{"formula": "low-density amorphous structure of InGaZnO4 at 4.75 grams per cubic centimetre", "case": "O atom (bonded to 2 Ga and 1 Zn; 3.53 Å from the defect) at an O vacancy (charge +2; the missing O was bonded to 1 In and 2 Ga; nearest metals In at 2.0 Å, Ga at 2.7 Å, Ga at 3.0 Å, Ga at 3.2 Å and Ga at 3.7 Å)", "xc": "DFT-r2SCAN", "remark": "such values missed their lab check; a learned potential made the glass; includes a lasting rearrangement of the glass", "¹⁷O NMR quadrupolar coupling parameter C_Q [MHz]": 4.16, "asymmetry parameter of the nuclear quadrupole interaction": 0.70}